Calculated properties

With one-shot HSE06 on r²SCAN+rVV10 orbitals and geometries, we obtain for a free-standing (001) film of 6 cation layers cut from monoclinic (P21/c) HfO2 (2×1 cell, bare, doped with 2 La for Hf and 1 O vacancy per 53 Å² cell, dopants in the outermost cation layer) (remark: the same calculation in r2SCAN+rVV10 missed its lab check; includes a lasting rearrangement of the host; the doped film is only metastable with the dopants in the middle) a segregation energy from the film's middle (negative if favorable) of -1.835 eV per La.